Computed values

* gas-phase conversion of Rh(CH3O)F5 to Rh(CH3O)2F4 via protonolysis by CH3OH with release of HF: ωB97X-D3(BJ) (remark: spin-contaminated; a ground state's spin is unsure) Rh–F bond distance (reacting bond, first reactant) 1.87 Å, Mayer bond index for the Rh-F bond that reacts in the first reactant 0.78, Hirshfeld charge q_Rh in reactant 1 0.89 e